Calculated properties

Q: What does r²SCAN+D3(BJ)-ATM give for S substituting for Te (4-fold site) in Nb3Sb2Te5 (I-43m) (1 in 20)?
A: The substitution energy is -0.23 eV.

Task: estimate the r²SCAN-L result for Sn incorporated on the Bi sublattice in AuInBi (#12) (1 out of 8) (remark: doubtful: it includes the strain energy of another functional's geometry).
Answer: substitution energy 0.07 eV

Task: estimate the r²SCAN+rVV10 result for Mn substituting for Al in beta1-Cu3Al (Fm-3m) (1 in 8) (remark: doubtful).
Answer: substitution energy 0.76 eV

Q: What does PBEsol give for F incorporated on the O sublattice (6-fold site) in lanthanum sesquioxide (La$_{2}$O$_{3}$) (#12) (-1% (11-20) epitaxial strain, dopant fraction 1/18)?
A: The substitution energy is 0.70 eV.

Q: What does SOGGA11 give for Pb incorporated on the In sublattice in InAl$_{4}$AsSb$_{4}$ (#160) (1 out of 4) (remark: doubtful: it includes the strain energy of another functional's geometry)?
A: The substitution energy is 0.92 eV.

Q: What does PBEsol give for Ta incorporated on the Zr sublattice in Zr$_{2}$IrNi$_{3}$Si$_{4}$ (#115) (1 out of 8)?
A: The substitution energy is 1.92 eV.

Q: What does HSE06 give for Ga incorporated on the Al sublattice (10-fold site) in τ4-FeAl$_{3}$Si$_{2}$ (#60) (1 out of 12) (remark: doubtful: it includes the strain energy of another functional's geometry)?
A: The substitution energy is 0.32 eV.

Q: What does PBEsol give for Cd incorporated on the Sn sublattice in Pd$_{9}$Ag$_{2}$Sn (#123) (1 out of 4)?
A: The substitution energy is 0.98 eV.

Q: What does PET-MAD-S 1.6+D3(BJ) (machine-learned potential) give for Ge incorporated on the Sb sublattice (site 3 of 3) in Sb$_{2}$Se (#164) (1 out of 24)?
A: The substitution energy is 0.33 eV.

Task: estimate the rVV10 result for P incorporated on the Te sublattice (site 2 of 4) in WMoS$_{2}$Te$_{2}$ (#6) (1 out of 8).
Answer: substitution energy 0.32 eV

Q: What does r2SCAN give for Te incorporated on the P sublattice in In$_{2}$Al$_{3}$PAs$_{4}$ (#1) (1 out of 4)?
A: The substitution energy is 1.41 eV.

Task: estimate the r²SCAN+rVV10 result for Ag substituting for Au (next to 6 Au, 6 La and 2 Sr) in SrLa5Au6 (C2/m) (1 in 18).
Answer: substitution energy 1.14 eV